Computed values

| compound | system | method | ¹¹⁵In nuclear quadrupole coupling constant [MHz] | quadrupolar asymmetry parameter ηQ | atomic spin population (Voronoi partitioning) [electrons] | s-orbital spin population in the atom's PAW sphere [electrons] | integrated d spin density inside the atomic PAW sphere [electrons] |
|---|---|---|---|---|---|---|---|
| c-In2O3 | aluminum-aluminum pair (Al_In–Al_In), charge +1, spin 1/2, on the In site with 6 O at a mean 2.18 Å and the In site with 6 O at a mean 2.19 Å, about C1 symmetry, nucleus: In with 6 O at 2.17 to 2.22 Å, 3.88 Å from the atom with the most spin | HSE06 | 177 | 0.05 | 0.001 | -0.002 | 0.002 |